Computed values

## (1 0 0)-oriented RuCoGeSi surface (P21), t_film = 9.2 Å
GGA-PBEsol results
density of states within about 0.2 eV of the Fermi level: 0.530 states/eV per atom
largest spin moment on one atom: 0.000 μB

## Pb2Si2GeC3 (Fmm2)
PET-OMat-S (machine-learned potential) results
remark: doubtful: it relaxed to a cell whose proportions differ from the given one's by over 8%
formation energy: 0.74 eV/atom

## CsCl-type SiCo (Pm-3m), (110) surface, 13.8 Å film
GGA-PBE results
mean distance to the nearest neighbour: 2.356 Å
distance between the film's outermost nuclei: 11.99 Å
shortest distance between two atoms: 2.288 Å

## Al2O3, (0001) film, about 11 Å thick, with Y for the outermost Al
GGA-PBEsol results
electron affinity: 1.08 eV

## Li3Zn (Fm-3m), Bi replacing Zn, 1 in every 8 substituted
r²SCAN results
substitution energy: -1.92 eV

## Pt2NiPd2 (Cm)
GGA-PBEsol results
volume: 14.0 Å³/atom

## SnSi4C5 (P3m1), Sc substituting for Sn, 1 in 4
DFT-LDA results
remark: doubtful: it includes the strain energy of another functional's geometry
substitution energy: -1.10 eV

## (0 1 0)-oriented NbW2Mo2 surface (Fmmm), t_film = 9.0 Å
MACE-MPA-0 (machine-learned potential) results
surface energy: 2.85 J/m2